DFT results

HSE06 run on Ru3Si (#123) finished: calculated energy gap = 0.00 eV
HSE06 run on La23RuO24(O2)12 (Pm) finished: calculated energy gap = 2.94 eV
G0W0 with spin-orbit coupling run on Sr4Ti3GeO12 (R-3m) finished: calculated energy gap = 4.04 eV
HSE06 run on CaHf(PO4)2 (#62) finished: calculated energy gap = 7.11 eV
HSE06 run on Cs4KAu3Cl2 (#99) finished: calculated energy gap = 0.92 eV
DD-RSH-CAM with spin-orbit coupling run on BiAlO3 (#26) finished: calculated energy gap = 3.94 eV
DD-RSH-CAM with spin-orbit coupling run on BaMg2N2 (#164) finished: calculated energy gap = 2.28 eV
HSE06 run on Na2NiAl10O17 (#166) finished: calculated energy gap = 4.92 eV
HSE06 run on AgZnGaS3 (#8) finished: calculated energy gap = 1.98 eV
r2SCAN+rVV10 run on Cs3B3Te2Se4 (#15) finished: calculated energy gap = 2.04 eV
DD-RSH-CAM with spin-orbit coupling run on K6Li4Ba5Mg5H30 (R-3m) finished: calculated energy gap = 3.29 eV
HSE06 run on TlO(NO3) (#39) finished: calculated energy gap = 1.36 eV
r2SCAN+rVV10 run on Rb4Zr5O12 (#148) finished: calculated energy gap = 4.22 eV
HSE06 run on CuMg2AlSe4 (#31) finished: calculated energy gap = 2.83 eV
HSE06 run on Cs2SiAs2 (#72) finished: calculated energy gap = 1.78 eV
HSE06 run on Ba3SiO4(O2) (#15) finished: calculated energy gap = 5.55 eV